Within PBEsol, AlBNAs (space group R3m) is found to have a volume of 12.4 Å³/atom.